First-principles data

formula; space group; system; functional; remark; bulk modulus [GPa]
ScSiTe3; P-31m; -; PET-OMAD-S+D3(BJ) (machine-learned potential); -; 38
Pb3La4; R-3, no. 148; -; PET-MAD-S 1.6 (machine-learned potential); -; 46
Bi2Ca2KCs; P4mm, no. 99; -; PET-OMat-S (machine-learned potential); -; 15
TaTiCr2N4; Cm, no. 8; -; PET-OMat-S (machine-learned potential); -; 234
GaAlCuY; Cmc2_1, no. 36; -; DFT (PBEsol); -; 94
NbTaSi2P2; Pm, no. 6; -; DFT (PBEsol); doubtful: the cell's symmetry or starting geometry may have kept it from a lower structure; 144
C24H15F6O8BiS8; P-1, no. 2; -; SevenNet-l3i5+D3(BJ) (machine-learned potential); -; 13
SnBa2P2; Immm, no. 71; -; MACE-MPA-0 (machine-learned potential); -; 45
Al2Ir3Ta; P4/mmm, no. 123; -; PET-MAD-S 1.6 (machine-learned potential); -; 221
Mg4Ta2Pd3Pt3; P4/mmm; -; DFT (PBEsol); -; 145
LaH2Br; R-3m, no. 166; -; PET-OMAD-S+D3(BJ) (machine-learned potential); -; 44
C8H12Se4; P-1, no. 2; -; rVV10; -; 12
HfCrCN; P2_1/c, no. 14; -; MACE-MPA-0 (machine-learned potential); -; 225
CuK5As2; R-3m, no. 166; -; DFT (PBEsol); -; 19
C12H4N2Te2; P-1, no. 2; -; rVV10; -; 13
Ir3Pd3Ta2Mg4; P4/mmm, no. 123; -; optPBE-vdW; -; 132
Co3Fe3Mn2Hf4; R-3m, no. 166; -; MACE-MPA-0 (machine-learned potential); -; 170
PdSnSe4; C2/m; started as P-1; rVV10; -; 46
Co2AgSn4; R-3m; -; DFT (PBEsol); -; 103
CuCo3Ta2; R-3m, no. 166; -; PET-OMat-S (machine-learned potential); -; 210
Na2GeN2; C2/m; -; PET-OMat-S+D3(BJ) (machine-learned potential); -; 42
IrCr3N; Pm-3m, no. 221; -; DFT (r2SCAN); doubtful; 177
CrCoF6; R-3; -; SevenNet-0 (machine-learned potential); -; 18
Pt3CaB; P4mm, no. 99; -; DFT (r2SCAN); -; 171